Computed values

formula; space group; case; functional; remark; result
CaCdF4; P4/mmm; -; LDA; "doubtful; without LO-TO splitting"; highest optical phonon frequency at Γ 408 cm^-1
FeNaO6Sn2; C2/c; spins ferromagnetic; HSE06; -; largest atomic spin magnetic moment 4.219 μ_B